First-principles data

* ErTeI [Pmmn], temperature: 300, carriers: holes, doping: 19: DFT (r2SCAN) mobility of holes at 300 K by AMSET along the second-best axis 35 cm²/(V s), conductivity with 10¹⁹ holes per cm³ at 300 K by AMSET 97 S/cm, holes' deformation potential 2.0 eV
* BeCuPtIr [P4/nmm]: DFT-PBEsol formation energy -0.27 eV/atom